Task: estimate the DFT-PBEsol result for Ca₂Au₄AgSn₃ (space group No. 115).
Answer: density ρ 9.681 g cm⁻³, mean nearest-neighbour (NN) spacing 2.812 Å, lattice parameter a 4.401 Å, lattice constant c 11.79 Å and average nearest-neighbor distance at the 16-coordinate Ca site 3.528 Å

Q: What does DFT-r2SCAN give for Sr₄CaCd (space group No. 123)?
A: The density ρ is 3.010 g cm⁻³, the mean nearest-neighbour (NN) spacing is 3.818 Å, the lattice parameter a is 4.133 Å, the lattice constant c is 16.25 Å and the average nearest-neighbor distance at the 8-coordinate Cd site is 3.503 Å.

Q: What does DFT-HSE06 give for KTlCl₂ (space group No. 166)?
A: The density ρ is 3.920 g cm⁻³, the mean nearest-neighbour (NN) spacing is 3.198 Å, the lattice parameter a is 4.542 Å, the lattice constant c is 22.36 Å and the average nearest-neighbor distance at the 6-coordinate Cl site is 3.218 Å.

Task: estimate the DFT-PBEsol result for Ba₂CaOsO₆ (space group No. 87) (remark: not the ground state).
Answer: density ρ 6.970 g cm⁻³, lattice parameter a 5.872 Å, lattice constant c 8.304 Å and average nearest-neighbor distance at the 6-coordinate Os site 1.913 Å

Q: What does DFT-HSE06 give for Pb₄CdTe₅ (space group No. 71)?
A: The density ρ is 7.886 g cm⁻³, the mean nearest-neighbour (NN) spacing is 3.157 Å, the lattice parameter a is 4.537 Å, the lattice constant b is 6.473 Å, the lattice constant c is 22.64 Å and the average nearest-neighbor distance at the 6-coordinate Te site is 3.217 Å.

Q: What does DFT-PBEsol give for TaPdNi₂ (space group No. 123)?
A: The density ρ is 12.88 g cm⁻³, the mean nearest-neighbour (NN) spacing is 2.599 Å, the lattice parameter a is 3.888 Å, the lattice constant c is 3.451 Å and the average nearest-neighbor distance at the 12-coordinate Pd site is 2.649 Å.

Q: What does DFT-r2SCAN give for AlGa₄NAs₄ (space group No. 160)?
A: The density ρ is 5.105 g cm⁻³, the mean nearest-neighbour (NN) spacing is 2.293 Å, the lattice parameter a is 3.843 Å, the lattice constant c is 47.26 Å and the average nearest-neighbor distance at the 3-coordinate Al site is 2.263 Å.

Task: estimate the DFT-r2SCAN result for Ti₃HfNb₂GeSi₂ (space group No. 38).
Answer: density ρ 7.153 g cm⁻³, mean nearest-neighbour (NN) spacing 2.607 Å, lattice parameter a 3.598 Å, lattice constant b 11.94 Å, lattice constant c 6.883 Å and average nearest-neighbor distance at the 11-coordinate Hf site 2.911 Å

Task: estimate the DFT-PBEsol result for Ta₃Pt₄Cu (space group No. 47).
Answer: density ρ 18.77 g cm⁻³, mean nearest-neighbour (NN) spacing 2.762 Å, lattice parameter a 3.920 Å, lattice constant b 4.000 Å, lattice constant c 7.827 Å and mean first-shell distance at the Pt site 2.922 Å

Q: What does DFT-r2SCAN give for In2Si2O7 (space group P21/m)?
A: The density ρ is 5.090 g cm⁻³, the mean nearest-neighbour (NN) spacing is 1.713 Å, the lattice parameter a is 4.949 Å, the lattice constant b is 7.705 Å, the lattice constant c is 7.232 Å and the β (conventional cell) is 109.7 °.
Experimentally, In2Si2O7 (C2/m) has a density of 5112 kg/m³.

Task: estimate the DFT-r2SCAN result for Ru₄CuGa₅ (space group No. 123).
Answer: density ρ 10.10 g cm⁻³, mean nearest-neighbour (NN) spacing 2.574 Å, lattice parameter a 3.038 Å, lattice constant c 14.55 Å and average nearest-neighbor distance at the 14-coordinate Cu site 2.749 Å

Q: What does HSE06+D3 give for CFN (space group No. 129)?
A: The density ρ is 1.379 g cm⁻³, the mean nearest-neighbour (NN) spacing is 1.188 Å, the lattice parameter a is 4.484 Å, the lattice constant c is 5.393 Å and the mean first-shell distance at the F site is 1.256 Å.

Q: What does DFT-PBEsol give for Y2MoO6 (space group Ccce)?
A: The density ρ is 5.443 g cm⁻³, the mean nearest-neighbour (NN) spacing is 1.968 Å, the lattice parameter a is 5.415 Å, the lattice constant b is 15.35 Å, the lattice constant c is 5.427 Å and the average nearest-neighbor distance at the 6-coordinate Y site is 2.325 Å.

Task: estimate the DFT-r2SCAN result for Sr₃Cr₂C₈ (space group No. 166).
Answer: density ρ 4.001 g cm⁻³, mean nearest-neighbour (NN) spacing 1.830 Å, lattice parameter a 4.843 Å, lattice constant c 28.38 Å and mean first-shell distance at the C site 1.536 Å

Q: What does DFT-r2SCAN give for Ba₂Pt₃CuSn₄ (space group No. 115)?
A: The density ρ is 9.638 g cm⁻³, the mean nearest-neighbour (NN) spacing is 2.875 Å, the lattice parameter a is 4.751 Å, the lattice constant c is 10.68 Å and the average nearest-neighbor distance at the 4-coordinate Cu site is 2.698 Å.

Q: What does DFT-r2SCAN give for FePtPd₁₄ (space group No. 38)?
A: The density ρ is 12.15 g cm⁻³, the mean nearest-neighbour (NN) spacing is 2.733 Å, the lattice parameter a is 9.025 Å, the lattice constant b is 5.516 Å, the lattice constant c is 9.555 Å and the average nearest-neighbor distance at the 12-coordinate Pd site is 2.763 Å.

Task: estimate the DFT-PBEsol result for Cd₂Ge₃ (space group No. 12).
Answer: density ρ 7.258 g cm⁻³, mean nearest-neighbour (NN) spacing 2.730 Å, lattice parameter a 5.990 Å, lattice constant b 5.060 Å, lattice constant c 6.688 Å and β (conventional cell) 92.20 °

Task: estimate the DFT-r2SCAN result for PtMoO₄ (space group No. 18).
Answer: density ρ 8.844 g cm⁻³ and mean nearest-neighbour (NN) spacing 1.968 Å

Q: What does DFT-r2SCAN give for TiSeO₅ (space group No. 15)?
A: The density ρ is 3.642 g cm⁻³, the mean nearest-neighbour (NN) spacing is 1.704 Å, the lattice parameter a is 6.838 Å, the lattice constant b is 8.537 Å, the lattice constant c is 7.085 Å and the β (conventional cell) is 114.2 °.

Task: estimate the DFT-r2SCAN result for WPt2S4Te2 (space group C2/m).
Answer: density ρ 7.711 g cm⁻³, mean nearest-neighbour (NN) spacing 2.461 Å, lattice parameter a 19.03 Å, lattice constant b 3.556 Å, lattice constant c 6.154 Å and β (conventional cell) 98.06 °

Task: estimate the DFT-r2SCAN result for Sr₃NiBi₂O₉ (space group No. 164).
Answer: density ρ 7.092 g cm⁻³, mean nearest-neighbour (NN) spacing 2.173 Å, lattice parameter a 5.778 Å, lattice constant c 7.154 Å and average nearest-neighbor distance at the 6-coordinate Bi site 2.116 Å

Task: estimate the DFT-r2SCAN result for Ta3CP (space group Cmcm).
Answer: density ρ 13.97 g cm⁻³, mean nearest-neighbour (NN) spacing 2.243 Å, lattice parameter a 3.314 Å, lattice constant b 10.47 Å, lattice constant c 8.023 Å and average nearest-neighbor distance at the 2-coordinate Ta site 2.203 Å

Q: What does DFT-PBEsol give for Nb₂MoNi (space group No. 225)?
A: The density ρ is 9.249 g cm⁻³, the mean nearest-neighbour (NN) spacing is 2.708 Å, the lattice parameter a is 6.253 Å and the average nearest-neighbor distance at the 8-coordinate Ni site is 2.708 Å.

Q: What does DFT-r2SCAN give for TiAu₆Pb (space group No. 12) (remark: doubtful)?
A: The density ρ is 15.51 g cm⁻³ and the lattice parameter a is 8.998 Å.